A Zn atom (bonded to 4 O at 1.96 to 2.07 Å) in InGaZnO₄ (amorphous, low density, 5.53 g/cm³) (defect-free, quenched sample 5) was studied in r²SCAN with semicore states (remark: such values missed their lab check; a learned potential made the glass), where its C_Q (e²qQ/h) of ⁶⁷Zn equals 43.0 MHz.
A Zn atom (bonded to 4 O; 3.23 Å from the defect) at interstitial H (charge -1; as a hydroxyl; nearest metals Zn at 2.3 Å, Zn at 2.4 Å, In at 2.7 Å, Zn at 2.7 Å and Zn at 2.8 Å) in a-In-Zn-O (cation ratio In:Zn = 1:3) was studied in r2SCAN (remark: such values missed their lab check; a learned potential made the glass; it may ionize in a larger cell; metals trap two of the electrons, and in HSE06 such forms are almost never as stable as charge +1), where its C_Q (e²qQ/h) of ⁶⁷Zn equals 18.1 MHz and its EFG asymmetry parameter η equals 0.73.
A Zn atom (bonded to 4 O at 1.92 to 2.08 Å) in amorphous multicomponent oxide with In, Ga and Zn cations in a mole ratio of 2:1:2 (defect-free, quenched sample 2) was studied in r2SCAN (remark: such values missed their lab check; a learned potential made the glass), where its C_Q (e²qQ/h) of ⁶⁷Zn equals -17.2 MHz and its EFG asymmetry parameter η equals 0.80.
A Zn atom (bonded to 4 O; 3.43 Å from the defect) (the higher in coupling of 2 such) at an O vacancy holding two H (charge 0; as two H on metals; the missing O was bonded to 3 In; nearest metals In at 2.0 Å, In at 2.3 Å, In at 2.8 Å, Zn at 3.5 Å and Zn at 3.6 Å) in a-In-Zn-O (cation ratio In:Zn = 1:5) was studied in r2SCAN (remark: such values missed their lab check; a learned potential made the glass), where its C_Q (e²qQ/h) of ⁶⁷Zn equals 33.4 MHz and its EFG asymmetry parameter η equals 0.22.
Within LAK on r²SCAN geometries, a Zn atom (bonded to 4 O; 3.79 Å from the defect) at an O vacancy (charge 0; the missing O was bonded to 1 Ga and 2 Zn; nearest metals Ga at 1.5 Å, Zn at 1.6 Å, Zn at 2.6 Å, Ga at 2.9 Å and Zn at 3.7 Å) in amorphous multicomponent oxide with In, Ga and Zn cations in a mole ratio of 1:3:6 (remark: such values missed their lab check; a learned potential made the glass; includes a lasting rearrangement of the glass; the sign means little, as η is near 1) is found to have a C_Q (e²qQ/h) of ⁶⁷Zn of 39.3 MHz.
Within HSE06 on r²SCAN geometries, a Zn atom (bonded to 4 O; 3.80 Å from the defect) at interstitial H (charge -1; as H on metal; nearest metals Zn at 1.7 Å, In at 1.9 Å, In at 2.6 Å, Zn at 2.7 Å and In at 3.0 Å) in amorphous In-Ga-Zn oxide (In:Ga:Zn = 2:1:1) (remark: such values missed their lab check; a learned potential made the glass; usually not the lowest form at this charge) is found to have a C_Q (e²qQ/h) of ⁶⁷Zn of 17.0 MHz.
A Zn atom (neighbours O at 1.92, 1.95 and 1.98 Å; H at 1.74 Å; nearest metal In at 3.21 Å; 1.74 Å from the defect) at an O vacancy holding two H (charge 0; as two H on metals; the missing O was bonded to 3 In and 1 Zn; nearest metals In at 2.0 Å, In at 2.5 Å, Zn at 2.5 Å, In at 2.7 Å and In at 2.8 Å) in amorphous multicomponent oxide with In, Ga and Zn cations in a mole ratio of 5:1:3 was studied in r2SCAN (remark: such values missed their lab check; a learned potential made the glass; includes a lasting rearrangement of the glass; the sign means little, as η is near 1), where its C_Q (e²qQ/h) of ⁶⁷Zn equals -15.1 MHz and its EFG asymmetry parameter η equals 0.90.
A Zn atom (with a share of the trapped electrons; neighbours O at 1.96, 2.01 and 2.07 Å; nearest metal In at 2.59 Å; 3.77 Å from the defect) at an O vacancy holding one H (charge -1; as H on metal; the missing O was bonded to 2 In and 2 Zn; nearest metals Zn at 1.9 Å, In at 1.9 Å, Zn at 2.3 Å, In at 2.6 Å and Zn at 3.7 Å) in amorphous multicomponent oxide with In, Ga and Zn cations in a mole ratio of 2:1:3 was studied in r2SCAN (remark: such values missed their lab check; a learned potential made the glass; it may ionize in a larger cell; metals trap two of the electrons, and in HSE06 such forms are almost never as stable as charge +1), where its C_Q (e²qQ/h) of ⁶⁷Zn equals 14.5 MHz and its EFG asymmetry parameter η equals 0.45.
A Zn atom (bonded to 4 O; 2.94 Å from the defect) at an O vacancy holding one H (charge +1; as H on metal; the missing O was bonded to 1 In and 2 Zn; nearest metals Zn at 1.8 Å, In at 2.0 Å, Zn at 2.8 Å, Zn at 2.9 Å and Zn at 3.0 Å) in amorphous multicomponent oxide with In, Ga and Zn cations in a mole ratio of 1:1:2 was studied in HSE06 on r²SCAN geometries (remark: such values missed their lab check; a learned potential made the glass), where its C_Q (e²qQ/h) of ⁶⁷Zn equals -21.0 MHz.
A Zn atom (bonded to 4 O; to 5 O without the defect; 3.81 Å from the defect) at interstitial H (charge -1; as a hydroxyl; nearest metals Zn at 2.5 Å, Zn at 2.6 Å, In at 2.7 Å, In at 2.8 Å and Zn at 2.9 Å) in amorphous multicomponent oxide with In, Ga and Zn cations in a mole ratio of 1:1:4 was studied in LAK on r²SCAN geometries (remark: such values missed their lab check; a learned potential made the glass; it may ionize in a larger cell; metals trap two of the electrons, and in HSE06 such forms are almost never as stable as charge +1; the sign means little, as η is near 1), where its C_Q (e²qQ/h) of ⁶⁷Zn equals -15.3 MHz.
Within r2SCAN, a Zn atom (bonded to 4 O; 3.67 Å from the defect) at an O vacancy holding one H (charge -1; as H on metal; the missing O was bonded to 1 In and 2 Ga; nearest metals Ga at 1.5 Å, Ga at 1.7 Å, In at 2.7 Å, Zn at 3.1 Å and In at 3.5 Å) in amorphous multicomponent oxide with In, Ga and Zn cations in a mole ratio of 1:3:2 (remark: such values missed their lab check; a learned potential made the glass; metals trap two of the electrons, and in HSE06 such forms are almost never as stable as charge +1) is found to have a C_Q (e²qQ/h) of ⁶⁷Zn of -29.8 MHz and an EFG asymmetry parameter η of 0.56.
A Zn atom (bonded to 4 O at 1.95 to 2.03 Å) in a-In-Zn-O (cation ratio In:Zn = 1:1) (defect-free, quenched sample 1) was studied in r2SCAN (remark: such values missed their lab check; a learned potential made the glass), where its C_Q (e²qQ/h) of ⁶⁷Zn equals -10.6 MHz and its EFG asymmetry parameter η equals 0.74.
A Zn atom (bonded to 5 O at 1.96 to 2.07 Å) in a-In-Zn-O (cation ratio In:Zn = 2:1) (defect-free, quenched sample 2) was studied in r2SCAN (remark: such values missed their lab check; a learned potential made the glass), where its C_Q (e²qQ/h) of ⁶⁷Zn equals -11.3 MHz and its EFG asymmetry parameter η equals 0.87.
Within LAK on r²SCAN geometries, a Zn atom (bonded to 2 O and 1 H; to 4 O without the defect; 1.64 Å from the defect) at interstitial H (charge -1; as H on metal; nearest metals Zn at 1.6 Å, Zn at 1.6 Å, Zn at 2.6 Å, Zn at 2.8 Å and Zn at 3.5 Å) in amorphous Ga-Zn oxide (Ga:Zn = 1:2) (remark: such values missed their lab check; a learned potential made the glass; usually not the lowest form at this charge; includes a lasting rearrangement of the glass) is found to have a C_Q (e²qQ/h) of ⁶⁷Zn of 57.6 MHz.
Within r2SCAN, a Zn atom (bonded to 4 O; 3.47 Å from the defect) (the lower in coupling of 2 such) at an O vacancy (charge +2; the missing O was bonded to 4 Zn; nearest metals Zn at 2.1 Å, Zn at 2.3 Å, Zn at 2.3 Å, Zn at 2.4 Å and Zn at 2.9 Å) in amorphous Ga-Zn oxide (Ga:Zn = 1:5) (remark: such values missed their lab check; a learned potential made the glass) is found to have a C_Q (e²qQ/h) of ⁶⁷Zn of -17.6 MHz and an EFG asymmetry parameter η of 0.37.
A Zn atom (bonded to 4 O; 2.54 Å from the defect) at an O vacancy (charge +2; the missing O was bonded to 2 In and 2 Zn; nearest metals Zn at 2.1 Å, In at 2.4 Å, In at 2.5 Å, Zn at 2.5 Å and In at 3.2 Å) in amorphous multicomponent oxide with In, Ga and Zn cations in a mole ratio of 3:1:2 was studied in HSE06 on r²SCAN geometries (remark: such values missed their lab check; a learned potential made the glass), where its C_Q (e²qQ/h) of ⁶⁷Zn equals 21.0 MHz.